Simulation summary

1. Y2Ba2O5 [No. 123]: hybrid DFT (HSE06) calculated energy gap 3.54 eV
2. MnV3Sb2P6O24 [No. 1]: r²SCAN+U effective mass of holes at an angle of 5° to [111] 16 mₑ, effective mass of holes at 12° to the a-axis 22 mₑ, effective mass of holes at an angle of 12° to [01−1] 31 mₑ